Within r²SCAN+U, the (100) GdBiCr₂O₈ surface [Imm2, no. 44] is found to have a surface energy of 0.4 J/m2. Within r²SCAN, Ti₂ReRu [P4/mmm, no. 123] is found to have an average energy of a set of vacancies of 2.55 eV. Within r²SCAN, interstitial F in Sc4SeS3 [Cmmm] is found to have a single-atom fluorine binding energy in the host of 2.91 eV, a volume occupied by a single inserted F atom of 12.6 Å³ and a ΔM_tot of the cell on adding one F atom of 0.00 μ_B. YBi4Te7 [P-3m1] was studied in r²SCAN+rVV10, where its computed energy band gap equals 0.0 eV. Within derived from r²SCAN, and from the RPA on the lowest face (on RPBE's orbitals, with r²SCAN's relaxation), SrNi₂Zn [Pmma, no. 51] is found to have a shear modulus–atomic spacing product normalised to the RPA surface energy γ_RPA of 16.0. Within r²SCAN+rVV10, TeSe₂ [C2, no. 5] is found to have an inter-chain binding energy per unit length of 154 meV/Å. SrRu₄Sb₁₂ [Im-3, no. 204] was studied in r²SCAN, where its modulus of rigidity equals 52 GPa and its tensile modulus equals 133 GPa. MnFeGe [P-3m1, no. 164] was studied in r²SCAN, where its maximum on-site magnetic moment equals 3.74 μ_B, its μ_0M_s equals 0.50 T, its unsigned degree of spin polarisation at E_F equals 23 % and its lowest energy among non-FM spin configurations, referenced to FM equals -26 meV per magnetic atom.